First-principles data

formula  symmetry  method  remark  ΔH_f [eV atom⁻¹]  measured
Al2AsSb  P3m1  PET-OMAD-S+D3(BJ) (machine-learned potential)  -  -0.16  -
trigonal Cd3H4O5  No. 164  r2SCAN+D4  -  -1.19  -
Pb2SiGe3  P3m1  PBE  -  0.22  -
trigonal Ba2SrTi3O9  No. 156  SevenNet-l3i5 (machine-learned potential)  -  -3.11  -
Bh CoPt  No. 187  PBEsol  -  -0.01  CoPt (P4/mmm): formation enthalpy = -26.8 kJ/mol (ordered)
cubic KSbP2  No. 227  LDA  -  0.71  -
rhombohedral ordered In0.5Al0.5As0.5Sb0.5  No. 160  PBE  -  -0.23  -
rhombohedral Li4In2GaBi  No. 166  AM05  -  -0.28  -
cubic NaBaZrBiO6  No. 216  TPSS  doubtful: it includes the strain energy of another functional's geometry  -2.25  -
trigonal Na2PtSi2  No. 164  PBE  -  0.06  -
tetragonal ordered PbTi0.5Zr0.5O3  No. 123  LDA  -  -2.86  -
quaternary Heusler MnCoNiSn  No. 216  PBE  -  -0.10  -
Cd3Mg3S5Se  P3m1  PET-OMat-S (machine-learned potential)  -  -1.01  -
CsPbCl2I  Pmmm  PBE  -  -1.38  -
Ga2AlNAs2  P3m1  WC  -  -0.32  -
Ta4C3Si  P63/mmc  revPBE  doubtful: it includes the strain energy of another functional's geometry  -0.61  -